Calculated properties

SiO2(101) (α-cristobalite) with 4.9 F nm⁻², ligand transfer F* + GaCl3 → Cl* + GaFCl2, which hands Cl to a top Si atom (originally bonded to 3 O and 1 F), simulation cell with a 1.63 nm² cross-section parallel to the surface / HSE06-D3(BJ)//r²SCAN+rVV10 (remark: not checked against measurements) / binding energy of the reactant on the surface before reaction (negative if bound): -0.53 eV / E_rxn, isolated reactants to isolated products: 0.84 eV / reaction energy from the separated reactants to the adsorbed products, before desorption: 0.22 eV / energy change on desorption of the gaseous product: 0.62 eV
bare β-Si3N4(10-10), etch step HBr(g) → Br (on 1 Si) + H (on 1 N) (HBr splitting its H-Br bond, starting over Si and N), 1.32 nm² cell / rev-vdW-DF2//r²SCAN+rVV10 (remark: not checked against measurements) / initial-state adsorption energy Ead (negative for binding): -0.70 eV / ΔE_rxn from isolated reactants to product: -2.03 eV
slab of Si(110) whose top-layer atoms are each capped with one H, etch step (*Si)SiF3 + HCl(g) → *SiH + SiClF3(g) (HCl breaking the last Si-Si back bond; once the site has reacted with 2 HF), computational cell spanning 1.25 nm² in the surface plane / HSE06-D3(BJ)//r²SCAN+rVV10 (remark: not checked against measurements) / initial-state adsorption energy Ead (negative for binding): -0.20 eV
slab of Ge(111) whose top-layer atoms are each capped with one H, etch step (*Ge)SiHCl2 + HCl(g) → *GeH + SiHCl3(g) (HCl breaking the last Si-Ge back bond), computational cell spanning 1.25 nm² in the surface plane / HSE06-D3(BJ)//r²SCAN+rVV10 (remark: not checked against measurements) / initial-state adsorption energy Ead (negative for binding): -0.24 eV / E(separated products) − E(separated reactants): -0.20 eV / reaction energy from separated reactants to adsorbed products: -0.60 eV / E_des of the gaseous product: 0.40 eV